## monoclinic Hf₂S₂SeTe in P2₁/m, No. 11, on the lattice of Pt2S2SeTe
AM05 results
computed band gap: 0.00 eV

## cubic TaGe in Fm3̄m, No. 225
PBEsol results
elastic tensor component C44: 27.95 GPa
isotropic Poisson ratio (VRH): 0.326
aggregate compressional wave velocity V_P: 4.603 km s⁻¹
aggregate shear-wave velocity V_S: 2.339 km s⁻¹
Θ_D (elastic): 300.3 K

## orthorhombic Co₂Cu₃Al₃ in Pmmm, No. 47
PET-OMat-S (machine-learned potential) results
heat of formation: -0.22 eV atom⁻¹

## rhombohedral Ba₂ZnSeO₆ in R3̄m, No. 166
mBJ results
computed E_g^dir: 3.008 eV